Simulation summary

monoclinic Sc$_{4}$Ni$_{6}$SnGe$_{3}$ (scandium nickel tin germanide) (Pm, no. 6), under 3 GPa
functional: mBEEF
DOS within ~0.4 eV of E$_{F}$: 0.615 states/eV per atom

orthorhombic K$_{2}$UO$_{4}$ (potassium uranium oxide) (Cmmm, no. 65)
functional: revPBE0
calculated minimum direct band gap: 4.890 eV
G$_{VRH}$: 21.05 GPa
isotropic Young's modulus in the Voigt–Reuss–Hill (VRH) scheme: 52.74 GPa
ν$_{VRH}$: 0.253
v$_{L}$ (polycrystal): 3.945 km/s
polycrystalline transverse sound velocity: 2.269 km/s